Simulation summary

crystal; symmetry; case; theory; remark; result
gas-phase dissociation CuCp(py)⁺ → CuCp + pyridine⁺; -; py: pyridine; ωB97M-V//ωB97X-D3(BJ); "not checked against measurements; the double hybrid and the other functionals disagree"; D(0 K) 4.14 eV
nitrogen-on-oxygen substitutional defect in InGaZnO₄ (amorphous); -; mean over sites, EF = Ec, versus ½N₂ and ½O₂; DD-PBE0; "a learned potential made the glass; not checked against measurements, and a related check on crystals missed; a single hole may be bound too weakly"; ΔEf (charge 0) 4.72 eV
an O vacancy near the interface of amorphous Al2O3 on bixbyite In2O3(001); -; 0.0 Å into the bixbyite In2O3 from interface 1; TASK; "one site in one model; shallow levels aren't counted"; "stable defect charge at EF = 0, with EF measured from the VBM of bixbyite In₂O₃ 2 e; charge state of lowest formation energy with EF at the CBM of In₂O₃ in the bixbyite structure 0.00 e"
V_O defect in the interface region of HfO₂ on Si(001); -; depth 2.7 Å in a-HfO₂ from interface 1, top Si(001) face/HfO₂, site bound to 3 Hf; hybrid DFT (HSE06); "one site in one model; one charge is only metastable; a nearby site is lower; a lower state of another sort isn't counted; not converged with the cell's size; a lower structure may be missing; this method missed its lab check; includes rebonding"; "energy level above the valence band of silicon for a vertical change of charge state from +1 to +2 0.46 eV; relaxation energy after the vertical transition from charge +1 to +2 1.17 eV; mass-weighted distortion ΔQ (+2/+1) 15.3 amu^½ Å"
non-crystalline In–Ga–Zn oxide with [In]:[Ga]:[Zn] = 2:1:1; -; "O atom (bonded to 1 In, 1 Ga and 1 Zn; 3.40 Å from the defect) at an O vacancy holding one H (charge -1; as H on metal; the missing O was bonded to 1 In, 1 Ga and 1 Zn; nearest metals In at 2.2 Å, In at 2.6 Å, Ga at 3.3 Å, Zn at 3.6 Å and Ga at 3.8 Å)"; DFT (r2SCAN); "such values missed their lab check; a learned potential made the glass; it may ionize in a larger cell; metals trap two of the electrons, and in HSE06 such forms are almost never as stable as charge +1; includes a lasting rearrangement of the glass"; "¹⁷O quadrupole coupling constant (C_Q) 3.92 MHz; EFG asymmetry parameter η 0.44"
gaseous NiOF; -; name: fluorooxonickel; ωB97M-V//ωB97X-D3(BJ); the doublet is spin-contaminated, so the true gap may differ much; doublet-state electronic energy with respect to the quartet state 0.28 eV
the gas-phase dissociation AcOMe⁻ (in loosely held pieces) → CH3OCO⁻ + CH3; -; parent molecule: methyl acetate; ωB97M-V//ωB97X-D3(BJ); "not checked against measurements; the ion is at best metastable"; D(0 K) 2.33 eV
gas-phase protolysis Ru(C2H5)Cp(CO)2 + HCl → Ru(C2H5)Cl(CO)2 + CpH; -; -; transition-state theory with Eckart tunneling on PBE0-D3(BJ)//ωB97X-D3(BJ) (ωB97X-V for some structures); "the same calculation in ωB97M-V missed its lab check on rates; part of the path wasn't followed, so the barrier may be higher; a lower saddle may exist"; "log10 k at 100 °C (high-pressure limit, k in cm³ molecule⁻¹ s⁻¹) -29.0; log10 k at 200 °C (high-pressure limit, k in cm³ molecule⁻¹ s⁻¹) -25.6; log10 k at 300 °C (high-pressure limit, k in cm³ molecule⁻¹ s⁻¹) -23.4; log10 k at 400 °C (high-pressure limit, k in cm³ molecule⁻¹ s⁻¹) -21.8"
antipolar Pbca-ZrO₂ with 3.12% of the host cations replaced by cadmium and 1.56% of the oxygen sites left vacant to compensate; -; fully relaxed, single Zr₃₁CdO₆₃ SQS; DFT (r2SCAN); not checked against measurements; "smallest pseudocubic lattice constant 5.046 Å; intermediate pseudocubic lattice constant 5.117 Å; longest pseudocubic lattice parameter 5.273 Å"
outward diffusion of F at the stepped Mo(321) surface; -; 1.8 F atoms/nm², from its most stable site 2.15 to 4.3 Å deep to that up to 2.15 Å deep; BEEF-vdW + harmonic transition-state theory on rescaled rev-vdW-DF2 geometries and vibrations; not checked against measurements; "log₁₀[k(200 °C)/s⁻¹] 11.1; log₁₀[k(300 °C)/s⁻¹] 11.4; log₁₀[k(400 °C)/s⁻¹] 11.7"
Ni₂Al₃; P-3m1, No. 164; off-center substitutional O at the Al site, Al 1a site; RPBE + defect scattering theory; not checked against measurements; average residual resistivity per at.% over crystal directions, dilute limit 27.6 μΩ cm per at.%
gas-phase dissociative ionization e⁻ + AlMe2(NMe2) → AlMe(NMe2)⁺ + CH3 + 2 e⁻; -; -; PBE0-D3(BJ)//ωB97X-D3(BJ); not checked against measurements; reaction threshold energy from thermochemistry at 0 K 9.74 eV